{"compound": "LuZn2", "space_group": "Imma", "system": "r2SCAN structure, axes a < b < c", "method": "LAK + Boltzmann transport with a constant relaxation time", "remark": "the same calculation in r2SCAN missed its lab check on Hall coefficients for a constant mean free path", "ordinary low-field Hall coefficient R_H for B ∥ a at 295 K (negative for electrons) [×10⁻¹⁰ m³/C]": -0.868, "ordinary low-field Hall coefficient R_H for B ∥ b at 295 K (negative for electrons) [×10⁻¹⁰ m³/C]": 6.00, "ordinary Hall coefficient R_0 in the low-field limit (T = 295 K, H ∥ c, negative for electrons) [×10⁻¹⁰ m³/C]": 1.29, "orientationally averaged weak-field ordinary Hall coefficient at 295 K [×10⁻¹⁰ m³/C]": 2.14}
{"compound": "HfO₂ in the non-polar Pbcn phase with W substituting on 12.5% of cation sites and cation vacancies on 6.25% of cation sites compensating the charge", "system": "fully relaxed Hf₂₆W₄O₆₄ supercell, one special quasi-random structure", "method": "r2SCAN", "remark": "not checked against measurements", "shortest pseudocubic lattice parameter [angstrom]": 4.866, "intermediate pseudo-cubic cell parameter [angstrom]": 5.215, "maximum pseudocubic lattice parameter [angstrom]": 5.746}